Computed values

crystal & system & theory & remark & barrier height from the separately adsorbed reactants [eV] \\
\hline
reaction Mo(CH$_2$CHCH$_2$)* + O* → Mo* + CH$_2$CH(CH$_2$)O* on Mo(321) & - & r2SCAN+rVV10//rev-vdW-DF2 & the same calculation in rev-vdW-DF2 missed its lab check; the saddle is only one stage's, and another may be higher; DFT didn't follow the whole path & 2.86 \\
reaction Ru(acac)* + H* → Ru* + Hacac* on Ru(0001) & Hacac: acetylacetone (enol), acac: acetylacetonate & optB88-vdW//rev-vdW-DF2 & the same calculation in rev-vdW-DF2 missed its lab check & 1.82 \\